{"formula": "breaking of the Si-N bond of the SiN_x model cluster Si(NH2)F2-N(SiH3)2 by the HF/H3O⁺ pair in water", "case": "with 3 extra water molecules treated explicitly, 1 mol L⁻¹ preassembled etchant, via an associative pathway", "xc": "PBE0-D3(BJ)/SMD//B3LYP-D4", "remark": "this method missed its lab check", "ΔG of the reactant complex vs. separated reactants (25 °C) [kJ/mol]": 14.2, "Gibbs free energy difference ΔG at 25 °C of transition state 1 (Si-F formation accompanied by H transfer) with respect to the sum of the isolated reactants [kJ/mol]": 18.9, "free-energy difference at 25 °C (first intermediate, an adduct, minus separated reactants) [kJ/mol]": -31.9, "Gibbs free energy of TS2 (Si–O bond formation) relative to the separated reactants at 25 °C [kJ/mol]": -9.1, "ΔG of the second intermediate vs. separated reactants (adduct, 25 °C) [kJ/mol]": -24.4, "ΔG‡ for H transfer via TS3 measured from the separated reactants at 25 °C [kJ/mol]": -13.9}
{"formula": "wet-etch step in which HCl in water breaks the In-N bond of the InN cluster model In(OH)2(H2O)-NHIn(OH)2(H2O)", "case": "extra explicit H2O: 3, etchant: 1 mol/L, preassociated, pathway: metal binds incoming ligand first", "xc": "LC-ωPBE-D3(BJ)/SMD//B3LYP-D4", "remark": "this method missed its lab check; includes the metal's uptake of water; the metal may hold too few waters; forms with a further bridge, which can be much lower, were left out", "ΔG of the reactant complex vs. separated reactants (25 °C) [kJ/mol]": -77.5, "Gibbs free energy change from the separated reactants to the bond-intact intermediate bearing a new non-water ligand on the metal center at 25 °C [kJ/mol]": -94.4, "Gibbs energy of the In–N cleavage transition state (TS2) at 25 °C measured from the reactants at infinite separation [kJ/mol]": -34.3, "G_rel of the product complex (25 °C, reference: infinitely separated reactants) [kJ/mol]": -90.5}
{"formula": "wet-etch step in which H3PO4 in water breaks the B-O bond of the B2O3 cluster model B(OH)2-OB(OH)2", "case": "3 additional explicit water molecules, 1 M etchant, associative mechanism", "xc": "ωB97M-V/SMD//B3LYP-D4", "remark": "this method missed its lab check", "ΔG of the reactant complex vs. separated reactants (25 °C) [kJ/mol]": 24.8, "free energy of the B–O bond-forming transition state TS1 relative to the isolated reactants at 25 °C [kJ/mol]": 42.3, "free-energy difference at 25 °C (first intermediate, an adduct, minus separated reactants) [kJ/mol]": 40.5, "ΔG of the second intermediate vs. separated reactants (adduct, 25 °C) [kJ/mol]": 45.1, "G_rel of the 3rd TS (B-O bond-breaking step, T = 25 °C, zero at isolated reactants) [kJ/mol]": 45.7, "G_rel of the product complex (25 °C, reference: infinitely separated reactants) [kJ/mol]": 16.2}
{"formula": "Si–N bond scission by water in the aqueous phase for silicon oxynitride modeled as the Si(OSiH3)3-NHSiH3 cluster", "case": "pure water, 3 explicit water molecules added, via the associative pathway", "xc": "ωB97M-V/SMD//B3LYP-D4", "remark": "this method missed its lab check", "ΔG of the reactant complex vs. separated reactants (25 °C) [kJ/mol]": 26.2, "free energy of the Si–O bond-forming transition state TS1 relative to the isolated reactants at 25 °C [kJ/mol]": 48.1, "free-energy difference at 25 °C (first intermediate, an adduct, minus separated reactants) [kJ/mol]": 45.1, "TS2 free energy referenced to the free reactants (H-transfer step, T = 25 °C) [kJ/mol]": 81.1, "ΔG of the second intermediate vs. separated reactants (adduct, 25 °C) [kJ/mol]": 80.8, "relative Gibbs energy of intermediate 3 (adduct, 25 °C, separated reactants = 0) [kJ/mol]": 23.7}
{"formula": "aqueous cleavage of the Si-H bond of Si(OSiH3)3-H (a cluster model of silicon's native oxide) by water (helped by ethylenediamine)", "case": "3 additional explicit water molecules, 1 M etchant, associative mechanism", "xc": "ωB97M-V/C-PCM//B3LYP-D4", "remark": "this method missed its lab check", "ΔG of the reactant complex vs. separated reactants (25 °C) [kJ/mol]": 33.1, "Gibbs free energy difference ΔG at 25 °C of transition state 1 (Si-O formation accompanied by H transfer) with respect to the sum of the isolated reactants [kJ/mol]": 57.9, "free energy of the adduct intermediate relative to the isolated reactants at 25 °C [kJ/mol]": 31.4, "Gibbs free energy of TS2 (Si–H cleavage and 2 H transfers) relative to the separated reactants at 25 °C [kJ/mol]": 66.0, "G_rel of the product complex (25 °C, reference: infinitely separated reactants) [kJ/mol]": -75.3}
{"formula": "aqueous cleavage of the Hf-O bond of Hf(OH)3-OZr(OH)3 (a cluster model of doped or mixed HfO2) by HF", "case": "3 added explicit waters, c(etchant) = 1 mol/L, via initial addition of the new group to the metal", "xc": "r2SCAN-D4/SMD//B3LYP-D4", "remark": "this method missed its lab check; includes the metal's uptake of water; the metal may hold too few waters; forms with a further bridge, which can be much lower, were left out", "ΔG of the reactant complex vs. separated reactants (25 °C) [kJ/mol]": -74.8, "free energy of the Hf–F bond-forming transition state TS1 relative to the isolated reactants at 25 °C [kJ/mol]": -56.1, "Gibbs free energy change from the separated reactants to the bond-intact intermediate bearing a new non-water ligand on the metal center at 25 °C [kJ/mol]": -127.4, "Gibbs energy of the Hf–O cleavage transition state (TS2) at 25 °C measured from the reactants at infinite separation [kJ/mol]": -60.6, "G_rel of the product complex (25 °C, reference: infinitely separated reactants) [kJ/mol]": -86.1}
{"formula": "the aqueous cleavage of the Si-F bond of Si(OH)3-F by H3PO4", "case": "3 further explicit waters, etchant at 1 mol/L, associative path", "xc": "r2SCAN-D4/SMD//B3LYP-D4", "remark": "this method missed its lab check", "ΔG of the reactant complex vs. separated reactants (25 °C) [kJ/mol]": 4.8, "free energy of the Si–O bond-forming transition state TS1 relative to the isolated reactants at 25 °C [kJ/mol]": 29.1, "free energy of the adduct intermediate relative to the isolated reactants at 25 °C [kJ/mol]": 17.2, "Gibbs free energy ΔG at 25 °C of the second transition state, in which the Si–F bond breaks and H is transferred, referenced to infinitely separated reactants [kJ/mol]": 57.7, "G_rel of the product complex (25 °C, reference: infinitely separated reactants) [kJ/mol]": 20.8}
{"formula": "aqueous cleavage of the Si-F bond of Si(SiH3)3-F (a cluster model of silicon after a halogen's etch) by water (helped by F⁻)", "case": "3 additional explicit water molecules, 1 M etchant, associative mechanism", "xc": "ωB97M-V/C-PCM//B3LYP-D4", "remark": "this method missed its lab check", "ΔG of the reactant complex vs. separated reactants (25 °C) [kJ/mol]": 21.4, "free energy of activation from the separated reactants to the first transition state at 25 °C (Si–O bond formation with 2 hydrogen transfers) [kJ/mol]": 44.0, "free energy of the adduct intermediate relative to the isolated reactants at 25 °C [kJ/mol]": 32.2, "Gibbs energy of the Si–F cleavage transition state (TS2) at 25 °C measured from the reactants at infinite separation [kJ/mol]": 48.3, "G_rel of the product complex (25 °C, reference: infinitely separated reactants) [kJ/mol]": 18.2}
{"formula": "aqueous cleavage of the Si-O bond of Si(CH=CH2)(OH)2-OSiH3 (a cluster model of a low-k film or a silane's monolayer) by water", "case": "pure water, 3 explicit water molecules added, via the associative pathway", "xc": "ωB97M-V/C-PCM//B3LYP-D4", "remark": "this method missed its lab check", "ΔG of the reactant complex vs. separated reactants (25 °C) [kJ/mol]": 11.2, "free energy of the adduct intermediate relative to the isolated reactants at 25 °C [kJ/mol]": 104.7, "G_rel of the product complex (25 °C, reference: infinitely separated reactants) [kJ/mol]": 28.2}
{"formula": "reaction of Si(OH)2F-OH with the HF2⁻ ion in water that breaks the Si-O bond", "case": "3 additional explicit water molecules, 1 M etchant, associative mechanism", "xc": "ωB97M-V/SMD//B3LYP-D4", "remark": "this method missed its lab check", "ΔG of the reactant complex vs. separated reactants (25 °C) [kJ/mol]": 3.7, "Gibbs free energy difference ΔG at 25 °C of transition state 1 (Si-F formation accompanied by H transfer) with respect to the sum of the isolated reactants [kJ/mol]": 29.3, "free-energy difference at 25 °C (first intermediate, an adduct, minus separated reactants) [kJ/mol]": 3.4, "Gibbs free energy change from the isolated reactants to the second transition state (involving 2 H transfers) at 25 °C [kJ/mol]": 25.9, "ΔG of the second intermediate vs. separated reactants (adduct, 25 °C) [kJ/mol]": 18.4, "G_rel of the 3rd TS (Si-O bond-breaking step, T = 25 °C, zero at isolated reactants) [kJ/mol]": 24.4}
{"formula": "Si–O bond cleavage in SiF3-OB(OH)2 (a borosilicate glass cluster model) by OH⁻ in aqueous solution", "case": "3 additional explicit water molecules, 1 M etchant, associative mechanism", "xc": "r2SCAN-D4/SMD//B3LYP-D4", "remark": "this method missed its lab check", "ΔG of the reactant complex vs. separated reactants (25 °C) [kJ/mol]": -22.4, "Gibbs free energy difference ΔG at 25 °C of transition state 1 (Si-O formation accompanied by H transfer) with respect to the sum of the isolated reactants [kJ/mol]": -6.6, "free-energy difference at 25 °C (first intermediate, an adduct, minus separated reactants) [kJ/mol]": -83.1, "Gibbs free energy of TS2 (Si–O bond formation) relative to the separated reactants at 25 °C [kJ/mol]": -48.8, "ΔG of the second intermediate vs. separated reactants (adduct, 25 °C) [kJ/mol]": -60.8, "Gibbs energy ΔG at 25 °C of the third TS referenced to the separated reactants (Si–O bond rupture accompanied by 3 hydrogen transfers) [kJ/mol]": -33.5}
{"formula": "Si–N bond cleavage by aqueous H2PO4⁻ in the silicon nitride cluster model Si(NHSiH3)2F-NHSiH3", "case": "3 additional explicit water molecules, 1 M etchant, associative mechanism", "xc": "ωB97M-V/C-PCM//B3LYP-D4", "remark": "this method missed its lab check", "ΔG of the reactant complex vs. separated reactants (25 °C) [kJ/mol]": 20.9, "free energy of the Si–O bond-forming transition state TS1 relative to the isolated reactants at 25 °C [kJ/mol]": 36.7, "free-energy difference at 25 °C (first intermediate, an adduct, minus separated reactants) [kJ/mol]": 14.2, "TS2 free energy referenced to the free reactants (H-transfer step, T = 25 °C) [kJ/mol]": 33.7, "ΔG of the second intermediate vs. separated reactants (adduct, 25 °C) [kJ/mol]": 4.0, "G_rel of the 3rd TS (Si-N bond-breaking step, T = 25 °C, zero at isolated reactants) [kJ/mol]": 3.9}
{"formula": "Si–F bond-breaking reaction in the aqueous acid hydrolysis of Si(OH)F2-F by H3O⁺", "case": "3 additional explicit water molecules, 1 M etchant, associative mechanism", "xc": "PBE0-D3(BJ)/SMD//B3LYP-D4", "remark": "this method missed its lab check; probably too high, as the hydronium must stay beside the bond", "ΔG of the reactant complex vs. separated reactants (25 °C) [kJ/mol]": 26.0, "free energy of the Si–O bond-forming transition state TS1 relative to the isolated reactants at 25 °C [kJ/mol]": 51.4, "free-energy difference at 25 °C (first intermediate, an adduct, minus separated reactants) [kJ/mol]": 47.1, "TS2 free energy referenced to the free reactants (H-transfer step, T = 25 °C) [kJ/mol]": 59.1, "ΔG of the second intermediate vs. separated reactants (adduct, 25 °C) [kJ/mol]": 42.8, "ΔG(isolated reactants → TS3) at 25 °C with Si-F bond breaking and H transfer in TS3 [kJ/mol]": 75.8}
{"formula": "aqueous reaction of HF with the Al-silicate model cluster [Al(OH)3-OSi(OH)3]⁻ to break the Al-O bond", "case": "3 added explicit waters, c(etchant) = 1 mol/L, via initial addition of the new group to the metal", "xc": "ωB97M-V/SMD//B3LYP-D4", "remark": "this method missed its lab check; includes the metal's uptake of water; the metal may hold too few waters; forms with a further bridge, which can be much lower, were left out", "ΔG of the reactant complex vs. separated reactants (25 °C) [kJ/mol]": -4.3, "free energy of the Al–F bond-forming transition state TS1 relative to the isolated reactants at 25 °C [kJ/mol]": 27.6, "relative free energy ΔG of IM1 at 25 °C (bond still intact, new ligand other than water at the metal centre, separated reactants taken as zero) [kJ/mol]": -40.4, "Gibbs free energy change from the isolated reactants to the second transition state (involving 2 H transfers) at 25 °C [kJ/mol]": 27.2, "ΔG of the second intermediate vs. separated reactants (bond intact, new ligand other than H2O on the metal, 25 °C) [kJ/mol]": 2.9, "G_rel of the product complex (25 °C, reference: infinitely separated reactants) [kJ/mol]": -17.4}
{"formula": "aqueous Ge(GeH3)(SiH3)(OH)-SiH3 + F⁻ reaction (Ge–Si cleavage, SiGe cluster model)", "case": "with 3 extra water molecules treated explicitly, 1 mol L⁻¹ etchant, direct pathway involving no adduct", "xc": "PBE0-D3(BJ)/SMD//B3LYP-D4", "remark": "this method missed its lab check", "ΔG of the reactant complex vs. separated reactants (25 °C) [kJ/mol]": 24.1, "ΔG(separated reactants → intermediate) at 25 °C, with the bond cleaved and a new substituent on the central atom [kJ/mol]": 139.3, "TS2 free energy referenced to the free reactants (H-transfer step, T = 25 °C) [kJ/mol]": 137.8, "G_rel of the product complex (25 °C, reference: infinitely separated reactants) [kJ/mol]": 55.4}
{"formula": "Si–O bond scission by the HF2⁻ ion in water for the SiH2(OSiH3)–OSiH3 cluster model of hydrogen silsesquioxane (HSQ)", "case": "3 additional explicit water molecules, 1 M etchant, associative mechanism", "xc": "DLPNO-CCSD(T)/CBS//B3LYP-D4 plus ωB97M-V/SMD solvation", "remark": "this method missed its lab check", "ΔG of the reactant complex vs. separated reactants (25 °C) [kJ/mol]": 38.5, "free energy of the Si–F bond-forming transition state TS1 relative to the isolated reactants at 25 °C [kJ/mol]": 49.6, "free energy of the adduct intermediate relative to the isolated reactants at 25 °C [kJ/mol]": 39.2, "Gibbs free energy ΔG at 25 °C of the second transition state, in which the Si–O bond breaks and H is transferred, referenced to infinitely separated reactants [kJ/mol]": 40.6, "G_rel of the product complex (25 °C, reference: infinitely separated reactants) [kJ/mol]": 8.8}
{"formula": "hydrolytic splitting of the Ge–Ge bond of the Ge model cluster GeH2(GeH3)-GeH3 in water with the help of HF", "case": "with 3 extra water molecules treated explicitly, 1 mol L⁻¹ etchant, direct pathway involving no adduct", "xc": "ωB97M-V/C-PCM//B3LYP-D4", "remark": "this method missed its lab check", "ΔG of the reactant complex vs. separated reactants (25 °C) [kJ/mol]": 50.0, "Gibbs energy of the transition state relative to the separated reactants (Ge-O forms, Ge-Ge breaks and H transfer, 25 °C) [kJ/mol]": 182.4, "G_rel of the product complex (25 °C, reference: infinitely separated reactants) [kJ/mol]": 55.3}
{"formula": "the aqueous cleavage of the Si-N bond of Si(NH2)2F-NH2 (a cluster model of silicon nitride) by HF with H3O⁺", "case": "3 further explicit waters, etchant at 1 mol/L, its parts already together, associative path", "xc": "LC-ωPBE-D3(BJ)/SMD//B3LYP-D4", "remark": "this method missed its lab check", "ΔG of the reactant complex vs. separated reactants (25 °C) [kJ/mol]": -18.1, "free energy of activation from the separated reactants to the first transition state at 25 °C (Si–F bond formation with 3 hydrogen transfers) [kJ/mol]": -8.2, "free-energy difference at 25 °C (first intermediate, an adduct, minus separated reactants) [kJ/mol]": -109.4, "ΔG of the second intermediate vs. separated reactants (adduct, 25 °C) [kJ/mol]": -108.1, "Gibbs free energy of TS2 (Si–O bond formation) relative to the separated reactants at 25 °C [kJ/mol]": -78.7, "relative Gibbs energy of intermediate 3 (adduct, 25 °C, separated reactants = 0) [kJ/mol]": -114.0}
{"formula": "wet-etch step in which aqueous OH⁻ breaks the Ge-Si bond of the SiGe cluster model GeH(SiH3)F-SiH3", "case": "3 additional explicit water molecules, 1 M etchant, associative mechanism", "xc": "PBE0-D3(BJ)/SMD//B3LYP-D4", "remark": "this method missed its lab check", "ΔG of the reactant complex vs. separated reactants (25 °C) [kJ/mol]": 33.9, "free-energy difference at 25 °C (first intermediate, an adduct, minus separated reactants) [kJ/mol]": -2.4, "relative Gibbs energy ΔG of INT2 (bond cleaved, incoming group bound to the central atom, 25 °C, separated reactants as zero) [kJ/mol]": 89.9, "ΔG‡ for H transfer via TS3 measured from the separated reactants at 25 °C [kJ/mol]": 94.0, "G_rel of the product complex (25 °C, reference: infinitely separated reactants) [kJ/mol]": -8.4}
{"formula": "the aqueous cleavage of the Si-O bond of Si(OSiH3)(OH)2-OSiH3 (a cluster model of SiO2) by acid hydrolysis with H3O⁺", "case": "3 further explicit waters, etchant at 1 mol/L, associative path", "xc": "ωB97M-V/C-PCM//B3LYP-D4", "remark": "this method missed its lab check; probably too high, as the hydronium must stay beside the bond", "ΔG of the reactant complex vs. separated reactants (25 °C) [kJ/mol]": 34.8, "free energy of the Si–O bond-forming transition state TS1 relative to the isolated reactants at 25 °C [kJ/mol]": 90.3, "free-energy difference at 25 °C (first intermediate, an adduct, minus separated reactants) [kJ/mol]": 90.4, "TS2 free energy referenced to the free reactants (H-transfer step, T = 25 °C) [kJ/mol]": 90.9, "ΔG of the second intermediate vs. separated reactants (adduct, 25 °C) [kJ/mol]": 80.2, "ΔG(isolated reactants → TS3) at 25 °C with Si-O bond breaking and H transfer in TS3 [kJ/mol]": 87.1}
{"formula": "oxidative attack of aqueous ClO⁻ on the Si–Ge bond of the SiH2(GeH3)–GeH3 cluster model of SiGe", "case": "stepwise oxidation mechanism, 3 additional explicit waters, etchant concentration 1 mol/L", "xc": "r2SCAN-D4/SMD//B3LYP-D4", "remark": "this method missed its lab check", "ΔG of the reactant complex vs. separated reactants (25 °C) [kJ/mol]": 31.0, "free energy of the Si–O bond-forming transition state TS1 relative to the isolated reactants at 25 °C [kJ/mol]": 45.8, "free energy of the adduct intermediate relative to the isolated reactants at 25 °C [kJ/mol]": 33.5, "Gibbs energy of the second transition state relative to the separated reactants (Ge-O forms, Si-Ge breaks and O-Cl breaks, 25 °C) [kJ/mol]": 27.3, "G_rel of the product complex (25 °C, reference: infinitely separated reactants) [kJ/mol]": -362.4}
{"formula": "Si–N bond cleavage by aqueous OH⁻ in the silicon nitride cluster model Si(NH2)2(OH)-NHSiH3", "case": "1 further explicit water, etchant at 1 mol/L, associative path", "xc": "r2SCAN-D4/SMD//B3LYP-D4", "remark": "this method missed its lab check; with so few waters the separated reactants lie too high, so the etchant seems too reactive", "ΔG of the reactant complex vs. separated reactants (25 °C) [kJ/mol]": -14.3, "free energy of the Si–O bond-forming transition state TS1 relative to the isolated reactants at 25 °C [kJ/mol]": 39.3, "free energy of the adduct intermediate relative to the isolated reactants at 25 °C [kJ/mol]": 11.2, "relative Gibbs energy of TS2 at 25 °C (Si-N cleavage and 2 H transfers, separated reactants set to zero) [kJ/mol]": 31.2, "G_rel of the product complex (25 °C, reference: infinitely separated reactants) [kJ/mol]": -37.7}
{"formula": "oxidative attack of aqueous HO2⁻ on the Ge–Sn bond of the GeF3–SnH3 cluster model of GeSn", "case": "3 further explicit waters, etchant at 1 mol/L", "xc": "ωB97M-V/SMD//B3LYP-D4", "remark": "this method missed its lab check", "ΔG of the reactant complex vs. separated reactants (25 °C) [kJ/mol]": 55.2, "G_rel of the product complex (25 °C, reference: infinitely separated reactants) [kJ/mol]": -415.3}
{"formula": "aqueous-phase silicon–nitrogen bond scission by HF2⁻ in silicon oxynitride modeled as the Si(OSiH3)2(OH)-NHSiH3 cluster", "case": "3 additional explicit water molecules, 1 M etchant, associative mechanism", "xc": "r2SCAN-D4/SMD//B3LYP-D4", "remark": "this method missed its lab check", "ΔG of the reactant complex vs. separated reactants (25 °C) [kJ/mol]": 9.8, "free energy of the Si–F bond-forming transition state TS1 relative to the isolated reactants at 25 °C [kJ/mol]": 49.6, "free energy of the adduct intermediate relative to the isolated reactants at 25 °C [kJ/mol]": 3.4, "Gibbs energy of the Si–N cleavage transition state (TS2) at 25 °C measured from the reactants at infinite separation [kJ/mol]": 7.2, "G_rel of the product complex (25 °C, reference: infinitely separated reactants) [kJ/mol]": -21.0}